DFT results

compound & space group & case & method & result \\
\hline
TbSb$_3$Se$_6$ & P2$_1$/m, monoclinic & H$_{i}$ defect & the study of a defect (r2SCAN+rVV10, against HSE06's band edges) & ΔE$_{form}$(H_i, q = +1) at the VBM 0.83 eV; E$_{form}$ (mid-gap Fermi level, growth conditions favoring the defect) 1.34 eV \\
mercury zinc selenide (Hg$_2$ZnSe$_3$) & Cc, monoclinic & H$_{i}$ defect & r2SCAN+rVV10, against HSE06's band edges & ΔE$_{form}$(H_i, q = +1) at the VBM 0.66 eV \\
mercury cadmium selenide (HgCdSe$_2$) & P-4m2, tetragonal & H$_{i}$ defect & r2SCAN+rVV10, against HSE06's band edges & ΔE$_{form}$(H_i, q = +1) at the VBM 0.57 eV \\
orthorhombic antiperovskite Ca$_3$SiO & Pnma, orthorhombic & H$_{i}$ defect & r2SCAN, against HSE06's band edges & ΔE$_{form}$(H_i, q = +1) at the VBM 0.68 eV \\